[PET-OMAD-S (machine-learned potential)] PbCdSe2 (#156): lowest optical phonon frequency at Γ (imaginary shown as negative) = 14.08 cm-1
[MACE-MPA-0 (machine-learned potential)] K3TaNb2O9 (Cm): lowest optical phonon frequency at Γ (imaginary shown as negative) = 72.19 cm-1
[GGA-PBE] WSiC2 (#186), constrained to the TiSiC2 lattice: lowest optical phonon frequency at Γ (imaginary shown as negative) = 57.81 cm-1
[MACE-MPA-0 (machine-learned potential)] InSe, 2D sheet: lowest optical phonon frequency at Γ (imaginary shown as negative) = 39.64 cm-1
[SevenNet-0 (machine-learned potential)] Pt3NiGe2Si2 (#6): lowest optical phonon frequency at Γ (imaginary shown as negative) = 43.18 cm-1
[GGA-PBE] GaAl2As3 (#119): lowest optical phonon frequency at Γ (imaginary shown as negative) = 79.96 cm-1
[PET-MAD-S 1.6 (machine-learned potential)] MgTl2As2 (#166), constrained to the MgAl2As2 lattice: lowest optical phonon frequency at Γ (imaginary shown as negative) = 46.38 cm-1
[rigid-ion Morse (force field)] MnSiO3 (#148): lowest optical phonon frequency at Γ (imaginary shown as negative) = 161.8 cm-1
[MACE-MPA-0 (machine-learned potential)] anti-Ruddlesden-Popper Sr4Sb2O (#139): lowest optical phonon frequency at Γ (imaginary shown as negative) = 63.96 cm-1
[GGA-PBE] InAl2N3 (P3m1): lowest optical phonon frequency at Γ (imaginary shown as negative) = 107.5 cm-1
[r2SCAN meta-GGA] Hg2ZnTe3 (#5): lowest optical phonon frequency at Γ (imaginary shown as negative) = 26.29 cm-1
[GGA-PBEsol] ZrSn3C4 (#215): lowest optical phonon frequency at Γ (imaginary shown as negative) = 125.3 cm-1, average ε_∞ = 11.16
[PET-OMat-S+D3(BJ) (machine-learned potential)] BaCd2PAs (#99): lowest optical phonon frequency at Γ (imaginary shown as negative) = 54.07 cm-1
[PBE+D3] Al2PAs (R3m): lowest optical phonon frequency at Γ (imaginary shown as negative) = 89.94 cm-1
[GGA-PBE] Ge3Si (P-3m1), +0.8% uniaxial strain along [0001]: lowest optical phonon frequency at Γ (imaginary shown as negative) = 55.05 cm-1
[rVV10] WMoO6 (#6), +1.2% uniaxial deformation along [010]: lowest optical phonon frequency at Γ (imaginary shown as negative) = 81.13 cm-1
[GGA-PBEsol] GeSi3 (#160), under 1 GPa pressure: lowest optical phonon frequency at Γ (imaginary shown as negative) = 86.57 cm-1
[PBE+D3(BJ)] TaMoS2Se2 (#187), -1.2% isotropic strain within the (0001) plane: lowest optical phonon frequency at Γ (imaginary shown as negative) = 26.21 cm-1
[Stillinger-Weber (force field)] WSe2, 2D sheet, biaxially strained in plane by +3%: lowest optical phonon frequency at Γ (imaginary shown as negative) = 174.2 cm-1
[GGA-PBE] Li2SbNbO6 (#148), +0.75% uniaxial deformation along [0001]: lowest optical phonon frequency at Γ (imaginary shown as negative) = 142.3 cm-1
[GGA-PBE] LiF2H (#166): lowest optical phonon frequency at Γ (imaginary shown as negative) = 152.9 cm-1, average ε_∞ = 1.902, zero-frequency electronic refractive index (directional average) = 1.379, optical birefringence (extraordinary minus ordinary) = 0.101; vs experiment: refractive index = 1.408 (at 589 nm, greatest principal value)
[MACE-MPA-0 (machine-learned potential)] YPdGaO4 (I4mm): lowest optical phonon frequency at Γ (imaginary shown as negative) = 82.90 cm-1
[MACE-MPA-0 (machine-learned potential)] MnGe3Se3Te (P4/mmm) (remark: not the ground state): lowest optical phonon frequency at Γ (imaginary shown as negative) = -82.72 cm-1
[rigid-ion Morse (force field)] Cu2O (#224), +1.2% isotropic strain within the (110) plane: lowest optical phonon frequency at Γ (imaginary shown as negative) = -30.45 cm-1
[rVV10] SnF2Br2 (Cmmm), +2.4% biaxial strain in the (010) plane, other dimensions held: lowest optical phonon frequency at Γ (imaginary shown as negative) = 43.13 cm-1
[PET-OMat-S (machine-learned potential)] Na2PtI6 (#225): lowest optical phonon frequency at Γ (imaginary shown as negative) = -68.01 cm-1
[PET-MAD-S 1.6 (machine-learned potential)] CuGa2GeN4 (#187): lowest optical phonon frequency at Γ (imaginary shown as negative) = -63.93 cm-1
[GGA-PBE] TaIrCo2 (#123), under +2.25% shear between [110] and [001]: lowest optical phonon frequency at Γ (imaginary shown as negative) = 122.1 cm-1
[GGA-PBE] Cd4SSeTe2 (#6): lowest optical phonon frequency at Γ (imaginary shown as negative) = 27.34 cm-1
[r2SCAN meta-GGA] hcp Co (remark: doubtful: the result may have an error that comes from the set-up or the analysis): lowest optical phonon frequency at Γ (imaginary shown as negative) = -261.4 cm-1
[GGA-PBEsol] MoP (#187), -2.4% isotropic strain within the (0001) plane: lowest optical phonon frequency at Γ (imaginary shown as negative) = 418.3 cm-1
[PBE+D3(BJ)] Bi2O2Se (#139), +1.5% uniaxial deformation along [001]: lowest optical phonon frequency at Γ (imaginary shown as negative) = 48.75 cm-1